DFT results

formula; symmetry; functional; volume per atom [Å³ per atom]
monoclinic Na2OsRuF12; C2; PBEsol; 14.6